Calculated properties

rhombohedral Ag1 Zn3 (10-11) surface (R-3m) / r²SCAN / workfunction 4.48 eV
Al10Si2O19 (Pm) / r²SCAN, quasi-harmonic to first order / α<sub>V</sub>/3 at 300 K (r2SCAN) 2.9 ppm/°C / r²SCAN mean coefficient of linear thermal expansion (CLTE) between 300 and 1000 K 4.5 ppm/°C / Grüneisen γ (300 K, r²SCAN) 0.42 / constant-volume thermal pressure coefficient at 300 K from the r2SCAN functional 0.97 MPa/K
tetragonal As1 Ba1 Ge1 Sb1 Sn1 (P4<sub>2</sub>) / HSE06 / net spin moment 0.00 μB per atom
monoclinic Be1 K2 Sn1 Te4 (C2/c), temperature: 300 / Boltzmann equation in PET-MAD, on a structure that the potential relaxed and DFT didn't / κ<sub>C</sub>/(κ<sub>P</sub> + κ<sub>C</sub>) at 300 K (phonon BTE, ML potential) 48.10 % / fractional four-phonon scattering rate Γ<sub>4</sub>/Γ<sub>tot</sub> of heat-carrying phonons at 300 K from the Boltzmann transport equation (BTE) using an ML interatomic potential 15.3 % / mean free path above which phonons carry half of the heat at 300 K (Boltzmann transport, machine-learned potential) 14.1 nm / lattice thermal conductivity κ<sub>a</sub> at 300 K (Boltzmann transport, ML potential) 0.31 W/(m K) / bb component of the lattice thermal conductivity tensor at 300 K (BTE with MLIP force constants) 0.30 W/(m K) / lattice thermal conductivity κ<sub>L</sub> in the c direction at 300 K from the phonon BTE with a machine learning interatomic potential 0.19 W/(m K)
cubic As7 In8 Sb1 (F-43m) / r²SCAN+rVV10 / shear modulus G 27 GPa / Young's modulus 71 GPa
orthorhombic Ga1 Nb1 Zn2 (Cmcm) / r²SCAN / bulk modulus K 129 GPa
triclinic Ba2 Nb2 O12 Ti1 W1 (01-1) surface (P1) / r²SCAN+rVV10 / surface energy σ 1.06 J/m^2
tetragonal Cd2 I1 Sb1 (I-42d), temperature: 300 / Boltzmann equation in PET-MAD, on a structure that the potential relaxed and DFT didn't / mean relative phonon linewidth at 300 K (BTE, machine-learning potential) 13.10 %
tetragonal Ba1 S4 Zn3 (I-42m) / r²SCAN / shear modulus G 17 GPa / Young's modulus 47 GPa
trigonal C36 Si36 Zn1 (0001) surface (P-3m1) / r²SCAN / surface energy σ 3.33 J/m^2
trigonal Ag1 Cu2 Sc3 Se6 (P31m), temperature: 900, bands: hse06, carriers: electrons, doping: 19 / AMSET without the carriers' screening of phonons (r²SCAN's bands fitted to HSE06's, with spin-orbit coupling) / AMSET-predicted Seebeck coefficient α at 900 K for 10¹⁹ cm⁻³ electron doping -561 uV/K / (S²σ)_max (n-type, T = 900 K, AMSET) 17.7 μW/(cm K²) / peak n-type thermoelectric power factor S²σ at 900 K along the most favorable axis, from AMSET 25.3 μW/(cm K²) / best-to-worst-axis S²σ ratio at 900 K from AMSET, at the electron concentration that maximizes the best-axis S²σ 8.8 / zT_max (n-type, 900 K, assumed κ<sub>lat</sub>) 1.00
monoclinic O4 Sb1 Y1 (P2/c) / r²SCAN / formation energy from the elements -2.60 eV per atom